DFT results

We ran HSE06 on r²SCAN geometries on a Ga atom (neighbours O at 1.82, 1.90 and 1.93 Å; H at 1.54 Å; nearest metal Zn at 3.05 Å; 1.54 Å from the defect) at an O vacancy with one H 2.8 Å away (charge -1; as H on metal; the missing O was bonded to 3 Ga; the metals nearest to the vacant site are Ga at 1.5 Å, Ga at 1.6 Å, Ga at 2.3 Å, Ga at 2.9 Å and Ga at 3.1 Å) in Ga-Zn-O in the amorphous phase (Ga:Zn at. ratio 5:1) (remark: such values missed their lab check; a learned potential made the glass; metals trap two of the electrons) and found that its nuclear quadrupole coupling constant C_Q of ⁷¹Ga is -24.6 MHz and its EFG tensor asymmetry is 0.69.
When a Ga atom (bonded to 4 O at 1.81 to 1.97 Å) in amorphous In-Ga-Zn oxide (In:Ga:Zn = 2:1:3) (defect-free, quenched sample 7) is calculated with HSE06 on r²SCAN geometries (remark: such values missed their lab check; a learned potential made the glass; the sign means little, as η is near 1), the nuclear quadrupole coupling constant C_Q of ⁷¹Ga is 23.7 MHz.
We ran r2SCAN on a Ga atom (bonded to 4 O; 3.65 Å from the defect) at interstitial H (charge +1; as a hydroxyl; nearest metals In at 2.6 Å, Zn at 2.7 Å, In at 2.7 Å, Ga at 2.7 Å and In at 3.0 Å) in amorphous In-Ga-Zn oxide (In:Ga:Zn = 2:1:2) (remark: such values missed their lab check; a learned potential made the glass) and found that its nuclear quadrupole coupling constant C_Q of ⁷¹Ga is 18.1 MHz and its EFG tensor asymmetry is 0.34.
When a Ga atom (bonded to 5 O at 1.86 to 1.98 Å) (the lower in coupling of 2 such) in In-Ga-O in the amorphous phase (In:Ga at. ratio 1:5) (defect-free, melt-quenched sample 7) is calculated with r2SCAN (remark: such values missed their lab check; a learned potential made the glass), the nuclear quadrupole coupling constant C_Q of ⁷¹Ga is -16.2 MHz and the EFG tensor asymmetry is 0.54.
We ran r2SCAN on a Ga atom (neighbours O at 1.83, 1.86 and 1.91 Å; H at 1.53 Å; nearest metal In at 3.01 Å; 1.53 Å from the defect) at an O vacancy holding two H (charge 0; as two H on metals; the missing O was bonded to 2 In and 2 Ga; nearest metals In at 1.9 Å, Ga at 2.1 Å, In at 2.1 Å, Ga at 2.9 Å and Ga at 3.4 Å) in amorphous In-Ga oxide (In:Ga = 2:1) (remark: such values missed their lab check; a learned potential made the glass; includes a lasting rearrangement of the glass) and found that its nuclear quadrupole coupling constant C_Q of ⁷¹Ga is 23.5 MHz and its EFG tensor asymmetry is 0.62.
We ran HSE06 on r²SCAN geometries on a Ga atom (bonded to 4 O at 1.82 to 1.90 Å) (the 2nd highest in coupling of 4 such) in Ga-Zn-O in the amorphous phase (Ga:Zn at. ratio 2:1) (defect-free, melt-quenched sample 7) (remark: such values missed their lab check; a learned potential made the glass) and found that its nuclear quadrupole coupling constant C_Q of ⁷¹Ga is 15.8 MHz.
We ran HSE06 on r²SCAN geometries on a Ga atom (bonded to 5 O; 3.50 Å from the defect) at an O vacancy (charge +2; the missing O was bonded to 3 Ga; nearest metals Ga at 1.9 Å, Ga at 2.2 Å, Ga at 2.6 Å, In at 2.8 Å and Ga at 3.1 Å) in In-Ga-O in the amorphous phase (In:Ga at. ratio 1:2) (remark: such values missed their lab check; a learned potential made the glass; includes a lasting rearrangement of the glass) and found that its nuclear quadrupole coupling constant C_Q of ⁷¹Ga is 17.3 MHz.
When a Ga atom (bonded to 4 O; 2.38 Å from the defect) at interstitial H (charge +1; as a hydroxyl; nearest metals Ga at 2.4 Å, Zn at 2.6 Å, Zn at 2.6 Å, Ga at 2.6 Å and Zn at 2.7 Å) in amorphous Ga-Zn oxide (Ga:Zn = 1:1) is calculated with HSE06 on r²SCAN geometries (remark: such values missed their lab check; a learned potential made the glass), the nuclear quadrupole coupling constant C_Q of ⁷¹Ga is -9.2 MHz.
When a Ga atom (bonded to 4 O at 1.82 to 1.91 Å) in Ga-Zn-O in the amorphous phase (Ga:Zn at. ratio 1:5) (defect-free, melt-quenched sample 5) is calculated with r2SCAN (remark: such values missed their lab check; a learned potential made the glass), the nuclear quadrupole coupling constant C_Q of ⁷¹Ga is -16.5 MHz and the EFG tensor asymmetry is 0.67.
When a Ga atom (bonded to 4 O; 3.39 Å from the defect) at interstitial H (charge +1; as a hydroxyl; nearest metals Ga at 2.4 Å, Ga at 2.7 Å, Ga at 3.1 Å, Ga at 3.3 Å and Ga at 3.3 Å) in amorphous Ga2O3 is calculated with r2SCAN (remark: such values missed their lab check; a learned potential made the glass), the nuclear quadrupole coupling constant C_Q of ⁷¹Ga is 17.9 MHz and the EFG tensor asymmetry is 0.58.
We ran LAK on r²SCAN geometries on a Ga atom (bonded to 4 O and 1 H; to 5 O without the defect; 1.82 Å from the defect) at an O vacancy holding two H (charge +2; as one H on metal and a hydroxyl; the missing O was bonded to 3 Ga and 1 Zn; nearest metals Ga at 1.8 Å, Ga at 2.0 Å, Ga at 2.4 Å, Zn at 2.7 Å and Ga at 3.5 Å) in amorphous In-Ga-Zn-O (In:Ga:Zn = 1:4:1) (remark: such values missed their lab check; a learned potential made the glass) and found that its nuclear quadrupole coupling constant C_Q of ⁷¹Ga is 8.4 MHz.
When a Ga atom (bonded to 4 O; 2.34 Å from the defect) at interstitial H (charge +1; as a hydroxyl; nearest metals Ga at 2.3 Å, In at 2.6 Å, In at 2.7 Å, In at 2.9 Å and In at 2.9 Å) in amorphous In-Ga-Zn-O (In:Ga:Zn = 2:3:1) is calculated with r2SCAN (remark: such values missed their lab check; a learned potential made the glass), the nuclear quadrupole coupling constant C_Q of ⁷¹Ga is 18.9 MHz and the EFG tensor asymmetry is 0.51.